Simulation summary

[HSE06] RbReO4 in I41/a, (001) surface, 16.2 Å film: surface energy per unit area = 0.1 J/m2
[HSE06] SnZr2 in Pnma, #62: N(E) within ~0.4 eV of EF = 0.641 states/eV per atom
[vdW-DF-C09] Tl2AgPdCl6 in I4/m, #87, In-on-Tl substitution (In_Tl), substitution level 1/6 (remark: doubtful: it includes the strain energy of another functional's geometry): energy of substitution = 0.4 eV
[PET-MAD-S 1.6 (machine-learned potential)] W3NbS7Se in P3m1, #156, I-on-Se substitution (I_Se), substitution level 1/4 (remark: doubtful: it includes the strain energy of another functional's geometry): energy of substitution = 0.5 eV
[HSE06] Na3Ba3As2Bi(10-10) surface in P-62m, #189, t_film = 14.2 Å: surface energy per unit area = 0.5 J/m2
[r2SCAN] Cs2LiIrBr6 in P-3m1, Se substituting for Br, 1 in 18: total magnetic moment per cell = 1 μ_B, maximum spin magnetic moment on a single atom = 0.400 μ_B
[rigid-ion Morse (force field)] Ti2NiO5 in Cmcm, #63 (remark: doubtful: it relaxed to a cell whose proportions differ from the given one's by over 8%): compression modulus = 167 GPa
[r2SCAN+D3(BJ)] InSbTe3 in P2/m, #10: computed electronic band gap = 0.0 eV
[MACE-MPA-0 (machine-learned potential)] CaBa5(0 1 0) surface in Amm2, #38, t_film = 8.5 Å (remark: doubtful: the cells may differ in a second way, such as a distortion that only some of them made, so their differences needn't come from the stated change): surface energy per unit area = 0.3 J/m2
[PET-OMat-S (machine-learned potential)] AgErTe2(1 0 0) surface in P-421m, #113, t_film = 3.5 Å: surface energy per unit area = 0.5 J/m2
[optB88-vdW] GeSSe in Pmm2, sheet, 1 layer (remark: doubtful): electron affinity (EA) = 4.2 eV
[SOGGA11] W3MoSe3Te5 in P3m1, Nb substituting for W (next to 6 Se), 1 in 9: computed largest eigenvalue gap in the neighborhood of the Fermi level = 0.274 eV, computed E_gap (HOMO-LUMO) = 0.000 eV
[LDA] HgSnS2 in P3m1, #156, Bi-on-S substitution (Bi_S) (site 1 of 2), substitution level 1/18 (remark: doubtful: it includes the strain energy of another functional's geometry): energy of substitution = 1.9 eV
[r2SCAN+rVV10] NiCoZr3Si3 in Amm2, #38, Fe-on-Ni substitution (Fe_Ni), substitution level 1/6: N(E) within ~0.4 eV of EF = 0.674 states/eV per atom
[HISS] antiperovskite Na3TeH: computed largest eigenvalue gap in the neighborhood of the Fermi level = 3.900 eV, computed E_gap (HOMO-LUMO) = 3.900 eV
[r2SCAN+D3(BJ)] MoV2Si(1 1 0) surface in Ama2, #40, t_film = 9.6 Å: E_vac − EF = 4.1 eV
[r2SCAN] Mo6SbAs in Pm-3, #200: N(E) within ~0.4 eV of EF = 0.655 states/eV per atom, G_Hill = 99.49 GPa, polycrystalline Young's modulus (Hill) = 262.2 GPa, ΔH_mix relative to Mo3As (Pm-3n) and Mo3Sb (Pm-3n) = 22.58 meV/atom, isotropic Poisson ratio (VRH) = 0.318, isotropic aggregate VP = 6.064 km/s
[SevenNet-0 (machine-learned potential)] ZrHfSr2O6 in P4/m, #83: volume per atom = 14 Å³/atom
[r2SCAN] Ni2TiLaGe2(11-20) surface in P-3m1, #164, t_film = 8.2 Å: average nearest-neighbour interatomic distance = 2.517 angstrom, vertical distance between the film's topmost and bottommost nuclei = 6.357 angstrom, minimum interatomic distance = 2.378 angstrom
[LDA] cubic GaFeMn2(1 1 0) surface, t_film = 4.0 Å: N(E) within ~0.2 eV of EF = 1.172 states/eV per atom, electron spin polarization in an energy window around EF = -35.43 %, maximum spin magnetic moment on a single atom = 3.523 μ_B
[r2SCAN+rVV10] Ag3MnSe4(1 0 0) surface in I-42m, #121, t_film = 5.8 Å: magnetization M = 0.2 μ_B/atom
[r2SCAN+SOC] Mo6NbTi in Amm2, #38, neutral Mo vacancy (V_Mo) (site 4 of 4), 32-site supercell: N(E) within ~0.4 eV of EF = 0.703 states/eV per atom
[PBEsol] NiPuC2 in Amm2, #38, S-on-C substitution (S_C), x_S = 25%: a = 3.520 angstrom, lattice parameter b = 4.661 angstrom, unit cell dimension c = 6.488 angstrom, mean distance between the dopant and the closest atom = 1.756 angstrom, change in average atomic volume = 10.41 %
[PBEsol] Fe5Ni, (010) film, about 15 Å thick ({110} on the underlying cubic axes), with Cr for the outermost Fe (remark: doubtful): average nearest-neighbour interatomic distance = 2.402 angstrom, thickness between the outermost atoms = 13.37 angstrom, minimum distance d_min from a substitution site to any atom in the rest of the slab = 2.388 angstrom
[r2SCAN] Rh2TaHf3 in P4/mmm, #123: volume per atom = 18 Å³/atom
[PET-OMat-S (machine-learned potential)] Ni6Pt3Co5 in P3m1, #156: E_f = 0.0 eV atom⁻¹
[BEEF-vdW] Sc3Ir2In3 in P-62m, (10-10) surface, 6.4 Å film: N(E) within ~0.2 eV of EF = 0.851 states/eV per atom
[LDA] SnSi3 in P-4m2, #115, neutral Si vacancy (V_Si) (next to 4 Si), supercell size: 32 atoms, chemical potential limit: Si-rich (remark: doubtful): formation energy E_f = 3.4 eV
[PBEsol] orthorhombic NiGdO3(1 0 0) surface, t_film = 5.5 Å: surface energy per unit area = 1.2 J/m2
[r2SCAN] A15 Nb3Te, Se-on-Te substitution (Se_Te), x_Se = 25%: a = 5.238 angstrom, average distance from the dopant site to its 12 nearest neighbors = 2.902 angstrom, change in average atomic volume = -1.858 %
[SCAN+rVV10] PbCd7S8 in Amm2, neutral Cd vacancy (site 2 of 4), 32-atom cell: computed largest eigenvalue gap in the neighborhood of the Fermi level = 1.051 eV, computed E_gap (HOMO-LUMO) = 0.000 eV
[HSE06] Hf4NiGe4 in C2/m: N(E) within ~0.2 eV of EF = 0.383 states/eV per atom